Rb2KAs (#194), neutral missing As atom, 32-atom cell, chemical potentials of the pure elements by PET-MAD-S 1.6 (machine-learned potential) => defect formation energy 2.58 eV